## GdCuOSe (space group P4/nmm, #129), As_Se, 1 in 8
HSE06 results
calculated maximum bandgap in the neighbourhood of the Fermi energy: 1.943 eV
calculated highest occupied to lowest unoccupied eigenvalue gap: 0.000 eV
maximum local spin moment: 6.847 Bohr magnetons